DFT results

SiCl4* on Si-terminated NbSi2(10-12) by rev-vdW-DF2 → maximum Cl–Si bond distance in the adsorbate 2.04 Å
SiCl4 adsorbed on Si-terminated PtSi(011) (axes b < a < c) precovered with 15.8 Si per nm², periodic surface cell of 1.58 square nanometres by rev-vdW-DF2 (remark: the search may have missed a lower arrangement of the layer) → maximum Cl–Si bond distance in the adsorbate 2.04 Å
SiCl3I adsorbed on C49 TiSi2(021) with Si termination (a < c < b setting) by rev-vdW-DF2 → maximum Cl–Si bond distance in the adsorbate 2.05 Å, intra-adsorbate Si–I bond length 2.44 Å
adsorbed SiCl4 on tetragonal MoSi2(112) (Si termination, 12.1 O/nm² preadsorbed), periodic surface cell of 1.24 square nanometres by rev-vdW-DF2 (remark: the surface itself rearranges; the layer has a lower arrangement that the search missed; may include a further rebuilding of the surface) → maximum Cl–Si bond distance in the adsorbate 2.05 Å
SiCl3I adsorbed on the Si-terminated (112) surface of tetragonal WSi2 by rev-vdW-DF2 → maximum Cl–Si bond distance in the adsorbate 2.05 Å, intra-adsorbate Si–I bond length 2.44 Å